DFT results

crystal  space group  theory  absorption of a small sphere in water (400 to 700 nm) [μm²/μm³]  absorption of a small sphere in water (700 to 1350 nm) [μm²/μm³]
Rh₂ZnGa₂  P4/mbm  r²SCAN  18  7.7
MgHf₂ZrN  P4/mmm  r²SCAN  14  5.7